Calculated properties

According to PBEsol ΔSCF on r²SCAN+rVV10 geometries, a surface Mo atom (bonded to 10 Mo, and to N of the adsorbate; 0.1 Å above the adsorbate-free surface's top heavy atom; one of 2 alike) beside intact adsorbed N2H4 on adsorbate-free Mo (110) facet (0.89 nm⁻² coverage) has an EB(Mo 3d5/2) (EF = 0, calibrated to one experimental line) of 227.77 eV and a Mo 3d5/2 BE shift from the substrate signal of -0.13 eV.